When CaScIrPt (Amm2, no. 38) is calculated with vdW-DF-C09, the E_form is -0.69 eV atom⁻¹.

We ran r2SCAN meta-GGA on PbGe6S2Se5 (C2/m, no. 12) (remark: doubtful: it includes the strain energy of another functional's geometry) and found that its E_form is -0.19 eV atom⁻¹.

We ran SCAN on Pb8S3Se4Te (P4/mmm, no. 123) and found that its E_form is -0.56 eV atom⁻¹.

We ran LAK on PbPdPt2O6 (Cmmm, no. 65) and found that its E_form is -0.90 eV atom⁻¹.

We ran DFT (PBEsol) on Mo6NiGa (Pm-3, no. 200) and found that its E_form is -0.07 eV atom⁻¹.

When AgIn8Bi2 (C2/m, no. 12) is calculated with vdW-DF-cx (remark: doubtful: it includes the strain energy of another functional's geometry), the E_form is 0.03 eV atom⁻¹.

We ran r2SCAN+rVV10 on PdB2F8 (C2/m, no. 12) (remark: doubtful: it relaxed to a cell whose proportions differ from the given one's by over 8%) and found that its E_form is -2.49 eV atom⁻¹.

We ran optB86b-vdW on Pb4Ge7C5 (Pm, no. 6) (remark: doubtful: it includes the strain energy of another functional's geometry) and found that its E_form is 0.62 eV atom⁻¹.

We ran PET-MAD-S 1.6 (machine-learned potential) on ScInPo2 (P-3m1) and found that its E_form is -0.73 eV atom⁻¹.

When Fe5CoNi2 (I4/mmm, no. 139) is calculated with DFT (PBEsol), the E_form is 0.03 eV atom⁻¹.

We ran DFT (PBEsol) on YMn3Ga9 (C2/m) and found that its E_form is -0.25 eV atom⁻¹.

When Hf2Co6C (Fm-3m, no. 225) is calculated with r2SCAN meta-GGA, the E_form is -0.27 eV atom⁻¹.

When Cr4Zn2CO (P-3m1, no. 164) is calculated with DFT (PBEsol) (remark: not the ground state; doubtful), the E_form is -0.25 eV atom⁻¹.

We ran MACE-MPA-0 (machine-learned potential) on Ni3Pb (Pm-3m, no. 221) and found that its E_form is 0.15 eV atom⁻¹.

When TaW2Ti4Mo2 (C2/m, no. 12) is calculated with N12 (remark: doubtful: it includes the strain energy of another functional's geometry), the E_form is -0.04 eV atom⁻¹.

When PbTaNbO6 (P-1, no. 2) (P-1 atomic arrangement with 33% mixed pairs) is calculated with HSE06 hybrid DFT, the E_form is -2.55 eV atom⁻¹.

When InGa2BSb4 (R3m, no. 160) is calculated with PET-OMat-S (machine-learned potential), the E_form is 0.16 eV atom⁻¹.

When Ti3PtS6Se2 (P3m1, no. 156) is calculated with r2SCAN+D3(BJ), the E_form is -1.25 eV atom⁻¹.

When Ta2Co5NiAl4 (I4/mmm, no. 139) is calculated with rev-vdW-DF2 (remark: doubtful: it includes the strain energy of another functional's geometry), the E_form is -0.49 eV atom⁻¹.

We ran r2SCAN+D3(BJ) on Sb3AsSe3 (R-3m) and found that its E_form is -0.19 eV atom⁻¹.

When Ba2CdBr6 (P-31m, no. 162) is calculated with DFT-LDA, the E_form is -2.18 eV atom⁻¹.

We ran HSE06 hybrid DFT on RhSi2 (Fm-3m) and found that its E_form is -0.61 eV atom⁻¹.

When NbRuCoAl (F-43m, no. 216) is calculated with DFT-LDA (remark: doubtful: it includes the strain energy of another functional's geometry), the E_form is -0.46 eV atom⁻¹.

We ran RPA@r2SCAN on Bi2S2Se (R3m, no. 160) (remark: doubtful: it includes the strain energy of another functional's geometry) and found that its E_form is -0.45 eV atom⁻¹.

When Ti2Ta2N3 (I4/mmm, no. 139) is calculated with DFT (PBEsol), the E_form is -1.50 eV atom⁻¹.

When Ni6AlTe2 (I4mm, no. 107) is calculated with HSE06 hybrid DFT (remark: doubtful: it includes the strain energy of another functional's geometry), the E_form is -0.33 eV atom⁻¹.

We ran DFT (PBEsol) on RbMoTeO6 (P-31c) and found that its E_form is -1.67 eV atom⁻¹.

When C2H6Cl2SO (P21, no. 4) is calculated with mBEEF (remark: doubtful: it includes the strain energy of another functional's geometry), the E_form is -0.31 eV atom⁻¹.

When Ga3B3As4Sb2 (P3m1, no. 156) is calculated with HSE06 hybrid DFT, the E_form is -0.03 eV atom⁻¹.

We ran DFT (PBEsol) on Pd5CuCd4 (P4/mmm, no. 123) and found that its E_form is -0.36 eV atom⁻¹.

When RuPd3 (Pm-3m, no. 221) is calculated with DFT-LDA, the E_form is 0.20 eV atom⁻¹.

When Mg3Cu4Al (I4/mmm, no. 139) is calculated with PBEsol+D3(BJ) (remark: doubtful: it includes the strain energy of another functional's geometry), the E_form is -0.13 eV atom⁻¹.